First-principles data

gaseous MnCl(CO)2, name: dicarbonylchloromanganese by binary-encounter-Bethe (BEB) theory on Hartree-Fock orbitals with an ωB97M-V threshold (remark: not checked against measurements; Hartree-Fock's electronic state may differ from DFT's) -> maximum total EI cross section 11.1 Å², electron energy at the ionization cross section maximum 87 eV
w-aluminium nitride, Ta_Al, charge +2, no free-carrier scattering, 1e20 defects/cm³ by r2SCAN + T-matrix and Boltzmann transport (remark: this method missed its lab check on dopants that give free carriers) -> mean rate of pure mass-difference scattering of phonons by defects at 2 THz 6.8 ns⁻¹, mean rate of pure mass-difference scattering of phonons by defects at 3 THz 110 ns⁻¹, mean rate of pure mass-difference scattering of phonons by defects at 4 THz 560 ns⁻¹, mean rate of pure mass-difference scattering of phonons by defects at 6 THz 90 ns⁻¹, mean rate of pure mass-difference scattering of phonons by defects at 8 THz 56 ns⁻¹, mean rate of pure mass-difference scattering of phonons by defects at 12 THz 76 ns⁻¹
elementary step cyclo[CH(SiH3)CHCHCHCH]* → C5H5* + SiH3* on C49-TiSi2(021) (Si termination, cell axes a < c < b) by harmonic transition-state theory on rev-vdW-DF2 (remark: this method missed its lab check on barriers; the barrier may be too low, as DFT didn't follow the whole path) -> log10(k_f/s⁻¹) at 200 °C 2.8, log10(k_f/s⁻¹) at 300 °C 4.8, log10(k_f/s⁻¹) at 400 °C 6.2, log10(k_rev/s⁻¹) at 300 °C, per site at unit coverages 3.1, log10 γ at 300 °C, γ = reaction probability per gas-surface collision -0.7
CH2NH/Mo(111) by detailed balance with unit sticking on rev-vdW-DF2 (remark: this method missed its lab check on binding energies) -> log10(k_d/s⁻¹) for desorption at 200 °C -7.5, log10(k_d/s⁻¹) for desorption at 300 °C -3.2, log10(k_d/s⁻¹) for desorption at 400 °C -0.2
TiF3 adsorbed on the Al-terminated Al3Ti(110) surface by rev-vdW-DF2 -> adsorption-induced change in zero-point energy 0.03 eV, net atoms-in-molecules (AIM) charge of the adsorbate -1.41 e, adsorbate-induced work function change, one adsorbate per 1.4 nm² 0.11 eV, highest unscaled harmonic adsorbate frequency ω_max 473 cm⁻¹
an adlayer of HCOO on Ru(10-15), 1.35 nm² cell by rev-vdW-DF2 -> ΔE_f per adsorbate at θ = 8.9 nm⁻² (ref. H2O(g), CH4(g), H2(g)) 0.95 eV
amorphous InGaZnO4, O atom (bonded to 2 In and 2 Zn; 2.81 Å from the defect) at an O vacancy holding two H (charge +2; as one H on metal and a hydroxyl; the missing O was bonded to 2 In, 1 Ga and 1 Zn; nearest metals Ga at 2.0 Å, In at 2.2 Å, Zn at 2.5 Å, In at 2.5 Å and Zn at 3.2 Å) by HSE06 on r2SCAN geometries (remark: such values missed their lab check; a learned potential made the glass; the sign means little, as η is near 1) -> C_Q (e²qQ/h) of ¹⁷O 2.31 MHz
amorphous oxide with a metal composition of In:Ga:Zn = 2:2:1, O atom (bonded to 1 In and 2 Ga; 3.57 Å from the defect) at interstitial H (charge -1; as a hydroxyl; nearest metals Ga at 2.4 Å, Zn at 2.4 Å, Ga at 2.6 Å, In at 2.8 Å and Zn at 2.9 Å) by LAK on r2SCAN geometries (remark: such values missed their lab check; a learned potential made the glass; it may ionize in a larger cell; metals trap two of the electrons, and in HSE06 such forms are almost never as stable as charge +1) -> C_Q (e²qQ/h) of ¹⁷O 4.78 MHz
diamond cubic Si [Fd-3m], Al on Si's site next to B on Si's site, charge -1, spin 1/2, about C3v symmetry, nucleus: Si with 1 B at 2.04 Å and 3 Si at 2.39 to 2.40 Å, 2.04 Å from the atom with the most spin, mean of 3 alike by HSE06 (remark: probably depends on the cell's size) -> integrated spin magnetization in the atom's Voronoi volume 0.015 electrons, s contribution to the site's PAW-sphere spin magnetisation -0.001 electrons, N_p↑ − N_p↓ in the atom's PAW sphere 0.001 electrons, d-projected spin magnetization within the atom's PAW sphere 0.005 electrons
conversion of [MoO3(C2O4)]²⁻ and C2H2O4 to [MoO2(C2O4)2]²⁻ and H2O in the aqueous phase, ligand, in any protonation state: oxalate by PBE0-D3(BJ)/SMD//B3LYP-D4 with no outer waters (remark: not checked against measurements, and ωB97M-V/SMD's mean absolute error on binding constants is 8.1 log units) -> base-10 logarithm of the equilibrium constant at 25 °C 8.5
regular Si-O bond near the interface of SiO2 on the polar faces of GaN, 1.3 Å into the amorphous SiO2 from interface 1, the Ga face, (0001), of GaN against SiO2, total charge 0, reaction: among the atoms of Si-O + H2, a step that breaks Ga-O and H-H and forms Ga-H and O-H by r2SCAN+rVV10 (remark: one path at one site in one model; not checked against measurements) -> reaction energy 0.22 eV
amorphous Si3N4 surface with 4.3 NH2 and 4.3 NH groups per nm² after MoOF4 reacts with N-H* to form N-MoOF3* and release HF, reaction MoOF3* + H2 → MoHOF2* + HF, 1.16 nm² cell by rev-vdW-DF2//r2SCAN+rVV10 (remark: not checked against measurements; its edge-sharing tetrahedra may be unusually reactive; one patch of a glass that a learned potential made; the slab has a lower form) -> E(adsorbed products) − E(separated reactants) 0.70 eV, overall reaction energy, separated reactants to separated products 1.18 eV, energy of desorption of the volatile product 0.48 eV
gas-phase dissociative electron attachment e⁻ + SiCp → Si + Cp⁻ by r2SCAN-D4//ωB97X-D3(BJ) (remark: not checked against measurements) -> thermochemical threshold E_th(0 K) 1.37 eV
2H-WSe2 (P63/mmc) with Nb on 3.12% of the W sites (5.0×10²⁰ cm⁻³), bulk layered crystal, periodic array of neutral dopants, at the undoped r2SCAN+rVV10 lattice, no spin-orbit coupling by r2SCAN on r2SCAN+rVV10 geometries (remark: not checked against measurements) -> energy of the VBM above the Fermi level for the undoped host at the same hole concentration, assuming rigid bands 0.258 eV, DOS(E_F) of the pristine host under equivalent rigid-band hole doping 4.2e+21 per eV per cm³
rutile stannic oxide, Ta_Sn–N_O pair, charge 0, atom: Sn with 1 N at 2.06 Å and 5 O at 2.06 to 2.09 Å, 2.1 Å from the defect by HSE06 ΔSCF on r2SCAN geometries (remark: such values missed their lab check, which had only other elements) -> E_B(Sn 3d) − E_B(Sn 3d, perfect crystal) -0.29 eV
gas-phase reaction AsEt3 → AsEt2 + Et by r2SCAN-D4//PBE0-D3(BJ) -> bond dissociation enthalpy (BDE) at 298 K 234.8 kJ mol⁻¹
amorphous Ga-Zn-O with Ga:Zn = 2:1, O atom (bonded to 2 Ga and 2 Zn; 3.00 Å from the defect) at an O vacancy (charge 0; the missing O was bonded to 2 Ga and 1 Zn; nearest metals Ga at 1.5 Å, Ga at 1.7 Å, Zn at 2.2 Å, Ga at 3.2 Å and Ga at 3.3 Å) by LAK on r2SCAN geometries (remark: such values missed their lab check; a learned potential made the glass) -> C_Q (e²qQ/h) of ¹⁷O -3.16 MHz
CaRh2Ge2 [I4/mmm], r2SCAN structure by HSE06 + Boltzmann transport with a constant relaxation time (remark: the same calculation in r2SCAN missed its lab check on Hall coefficients for a constant mean free path; the mean Hall coefficient's sign depends on the scattering that is assumed) -> low-field ordinary Hall constant at 295 K for a field applied along the a direction (positive if hole-like) 3.75 ×10⁻¹⁰ m³/C, normal Hall coefficient at 295 K in a weak magnetic field parallel to c (negative for n-type conduction) -0.839 ×10⁻¹⁰ m³/C, direction-averaged ordinary low-field Hall coefficient R_H at 295 K (negative for electrons) 2.22 ×10⁻¹⁰ m³/C
the reaction Ni(iPr-dad)2* → Ni(CH3CH(CH3)NCHCHNC(CH3)CH3)(iPr-dad)* + H* on Al/Ni-terminated NiAl(110) precovered with 12.2 Al per nm², 1.64 nm² cell, iPr-dad: 1,4-diisopropyl-1,4-diazabutadiene by rev-vdW-DF2 (remark: this method missed its lab check on clean surfaces' barriers) -> reaction barrier measured from the adsorbed reactant 0.68 eV, TS energy vs. gas-phase reactant -0.51 eV
pair of neutral Ne and Ir atoms in vacuum, lowest electronic state found, head-on collision, by centre-of-mass energy by scalar-relativistic r2SCAN (remark: not checked against measurements) -> r_min(E = 300 eV) 0.732 angstrom, r_min(E = 1000 eV) 0.521 angstrom, r_min(E = 3000 eV) 0.3563 angstrom
Ni3Ti-type TiPt3, r2SCAN structure by LAK -> average carrier speed at the Fermi level 3.65 ×10⁵ m/s
slab model of the orthorhombic Pca21 Hf0.5Zr0.5O2 (001) surface (free-standing, 6 cation layers), polar axis c, Hf and Zr in alternate planes, with 2 × (O replaced by 2 F) on each face per 26 Å² cell, faces named by its polarization as cut by one-shot HSE06 on r2SCAN+rVV10 orbitals and geometries (remark: not checked against measurements) -> parent bulk phase energy with the monoclinic (P21/c) bulk set to zero 66.7 meV per cation
B3-type Al0.83Sc0.17N with In at 16.7% cation-site occupancy, stress-free, one quasi-random Al32Sc8In8N48 cell by HSE06 on r2SCAN+rVV10 geometries (remark: this method missed its lab check) -> calculated electronic band gap (counting any defect levels) 3.91 eV
Y2Ni3Si5 [Ibam], r2SCAN structure, axes c < a < b by HSE06 -> ballistic-limit conductance per cross-sectional area, current crossing the (001) plane 0.368 ×10¹⁵ S/m², ballistic-limit conductance per cross-sectional area, current crossing the (100) plane 0.247 ×10¹⁵ S/m², ballistic-limit conductance per cross-sectional area, current crossing the (010) plane 0.315 ×10¹⁵ S/m², ballistic-limit conductance per cross-sectional area, current crossing the (110) plane 0.281 ×10¹⁵ S/m², ballistic-limit conductance per cross-sectional area, current crossing the (101) plane 0.337 ×10¹⁵ S/m², ballistic-limit conductance per cross-sectional area, current crossing the (011) plane 0.364 ×10¹⁵ S/m²
Sc-terminated ScSi(010) with one Si atom 0.4 Å below the surface replaced by Al, axes c < a < b by r2SCAN+rVV10 on rescaled rev-vdW-DF2 geometries (remark: the same calculation in rev-vdW-DF2 missed its lab check on pure metals; run without spin, though it may be magnetic) -> formation energy of substitutional Al on the Si site (referenced to the elemental solids) 0.63 eV
beta-gallia, W_Ga, octahedral Ga site, charge +3, no free-carrier scattering, averaged over directions by HSE06 (partly with r2SCAN force constants) + T-matrix and Boltzmann transport (remark: the same calculation in r2SCAN missed its lab check on dopants that give free carriers; the defect's scattering is probably a little low; the change in the bonds probably reaches beyond the atoms calculated) -> κ_L at 300 K with 1 × 10¹⁷ defects/cm³ 16.2 W/m-K, lattice thermal conductivity κ_L (300 K, 1e18 defects/cm³) 16.0 W/m-K, 300 K lattice thermal conductivity at a defect density of 1E19 cm-3 14.6 W/m-K, 300 K lattice thermal conductivity at a defect density of 1E20 cm-3 9.56 W/m-K, lattice thermal conductivity κ_L (300 K, 1e21 defects/cm³) 4.16 W/m-K
LiNbO3-type lithium metatantalate, Mg_Li by DD-RSH-CAM (remark: this method missed its lab check on levels) -> ZPL (h⁺ capture at q = 0) 6.17 eV, relaxation energy E_rel (hole capture, initial charge 0) 0.85 eV, mean phonon energy ħω for hole capture at q = 0 97 meV, lower-bound Huang-Rhys factor for capture of a hole by the defect with charge 0 8.8, classical NMP hole-capture barrier (initial charge state 0) 8.28 eV, free-to-bound emission peak (radiative hole capture, initial q = 0) 5.32 eV
gaseous Ti(OtBu)3, name: tris(tert-butoxo)titanium by ωB97M-V//ωB97X-D3(BJ) -> ΔE_relax (cation, neutral geometry → cation geometry) -0.41 eV, anion relaxation energy (E_relaxed − E_neutral geometry) -0.10 eV
the gas-phase ion-pair formation e⁻ + TeO2(OH)2 → TeO2(OH)⁺ (rearranged) + OH⁻ + e⁻ by PBE0-D3(BJ)//ωB97X-D3(BJ) (remark: not checked against measurements) -> thermochemical threshold E_th(0 K) 10.37 eV
gas-phase reaction Y(OAc)3 → Y(OAc)2 + OAc by r2SCAN-D4//PBE0-D3(BJ) (remark: not checked against measurements; the functionals disagree widely) -> bond dissociation enthalpy (BDE) at 298 K 552.6 kJ mol⁻¹
amorphous In-Ga-O with In:Ga = 3:1, O atom (bonded to 2 In and 1 Ga; 2.56 Å from the defect) at an O vacancy holding one H (charge +1; as H on metal; the missing O was bonded to 2 In and 2 Ga; nearest metals Ga at 2.0 Å, In at 2.1 Å, Ga at 2.3 Å, In at 2.7 Å and Ga at 3.3 Å) by HSE06 on r2SCAN geometries (remark: such values missed their lab check; a learned potential made the glass) -> C_Q (e²qQ/h) of ¹⁷O 5.54 MHz
Pca2_1 Hf0.5Zr0.5O2:(Y,Ti) with 6.25% Y and 3.12% Ti on the cation sublattice and 1.56% charge-compensating V_O on the O sublattice, stress-free, one quasi-random Zr15Hf14Y2TiO63 cell by LDA (remark: not checked against measurements) -> ⟨ε_∞⟩ 5.30